Computed values

According to r²SCAN, the (0001) surface of Ag₆VF₁₂ (space group R3̄, rhombohedral) has a work function of 6.3 eV.
At the r²SCAN level, the (105) surface of Fe₂Co₃ (space group I4/mmm, tetragonal) shows a work function of 4.9 eV.
According to r²SCAN, the (421̄) surface of Mn₅Ga₆ (space group C2/m, monoclinic) has a work function of 4.4 eV.
According to r²SCAN, the (202̄1) surface of GdRu₃B₂ (space group P6/mmm, hexagonal) has a work function of 3.8 eV.
According to r²SCAN, the (100) surface of LaCoGe3 (space group I4mm) (no spin) has a work function of 4.0 eV.
According to r²SCAN, the (110) surface of CsPt2P2 (space group C2/m) has a work function of 4.0 eV.
At the r2SCAN+rVV10 level, the (103) surface of Ni₃CuBe₂ (space group P4/mmm, tetragonal) (no spin) shows a work function of 5.2 eV.
At the r²SCAN level, the (011̄8) surface of Hf₃TaC₄ (space group R3̄m, rhombohedral) shows a work function of 3.6 eV.
At the r²SCAN level, the (012) surface of Ag₃Sb (space group Pmmn, orthorhombic) shows a work function of 4.2 eV.
At the r²SCAN level, the (231) surface of Nb₅Cu₄Si₄ (space group I4/m, tetragonal) shows a work function of 4.5 eV.
At the r²SCAN level, the (101̄) surface of LiZn₃Ga (space group P2₁/m, monoclinic) shows a work function of 3.8 eV.
According to r²SCAN, the (0001) surface of Ni₃AlO₆ (space group P3̄m1, trigonal) has a work function of 5.1 eV.
According to r²SCAN, the (221) surface of L12-ordered Mn₃Ir has a work function of 4.2 eV.
At the r²SCAN level, the (103) surface of YIr2Si2 (space group I4/mmm) shows a work function of 4.3 eV.
At the r²SCAN level, the (061) surface of YGe₂ (space group Cmmm, orthorhombic) shows a work function of 4.3 eV.
According to r²SCAN, the (303̄1) surface of Hf₃Zr (space group P6₃/mmc, hexagonal) has a work function of 3.8 eV.